First-principles data

Sn2Zr3Ca3C2 in P-4m2, -1% biaxial strain in the (100) plane by SCAN => density of states N(E) averaged over approximately EF ± 0.2 eV 0.473 states/eV per atom
Pd4SiGe3 in Pm by PBEsol => density of states N(E) averaged over approximately EF ± 0.2 eV 0.289 states/eV per atom
NbTa4C5 in R-3m by r²SCAN => density of states N(E) averaged over approximately EF ± 0.2 eV 0.334 states/eV per atom
InAgRe2 in P4/mmm, on the lattice of Re2AgAl by PBE => density of states N(E) averaged over approximately EF ± 0.2 eV 0.877 states/eV per atom, mean carrier speed at the Fermi energy 3.978 10⁵ m/s
PbNi3SnS2 in R-3m, +2.4% biaxial strain in the (0001) plane, other dimensions held by rSCAN => density of states N(E) averaged over approximately EF ± 0.2 eV 0.475 states/eV per atom
RbO in F-43m by rSCAN => density of states N(E) averaged over approximately EF ± 0.2 eV 4.841 states/eV per atom, mean carrier speed at the Fermi energy 0.614 10⁵ m/s
Hf3Ti3C4 in P3m1, at 16 GPa by TPSS => density of states N(E) averaged over approximately EF ± 0.2 eV 0.394 states/eV per atom
TaNbRu5Ir in Pmm2 by r²SCAN => density of states N(E) averaged over approximately EF ± 0.2 eV 1.032 states/eV per atom
NbTaN in P4/nmm by LDA => density of states N(E) averaged over approximately EF ± 0.2 eV 0.543 states/eV per atom
CoPt2Si6 in Immm, on the lattice of CoNi2Si6 by optB86b-vdW => density of states N(E) averaged over approximately EF ± 0.2 eV 0.141 states/eV per atom
Sn8CuAu in C222, -3.6% biaxial strain in the (100) plane, other dimensions held by PBE => density of states N(E) averaged over approximately EF ± 0.2 eV 0.404 states/eV per atom, strain energy 29.78 meV per atom, mean in-plane stress σ∥ (positive = tensile) -5.647 GPa
RbNb2O5 in Cmmm, -2.25% biaxial strain in the (001) plane, other dimensions held by rev-vdW-DF2 => density of states N(E) averaged over approximately EF ± 0.2 eV 0.189 states/eV per atom, strain energy 19.47 meV per atom, mean in-plane stress σ∥ (positive = tensile) -11.51 GPa
PtSeS in P3m1, +1.5% biaxial strain in the (0001) plane by rev-vdW-DF2 => density of states N(E) averaged over approximately EF ± 0.2 eV 0.233 states/eV per atom, strain energy 5.133 meV per atom, mean in-plane stress σ∥ (positive = tensile) 2.689 GPa
HfNbSe2Te2 in P-6m2, at 3 GPa by r²SCAN => density of states N(E) averaged over approximately EF ± 0.2 eV 0.604 states/eV per atom
Ti3Hf2N5 in I4/mmm, +0.75% uniaxial strain along [100] by PBEsol => density of states N(E) averaged over approximately EF ± 0.2 eV 0.373 states/eV per atom, strain energy 0.726 meV per atom, uniaxial stress (+ tensile, − compressive) 3.220 GPa
NbTaC2 in C2/m, -0.8% uniaxial strain along [001] by PBEsol => density of states N(E) averaged over approximately EF ± 0.2 eV 0.347 states/eV per atom, strain energy 1.187 meV per atom, uniaxial stress (+ tensile, − compressive) -4.004 GPa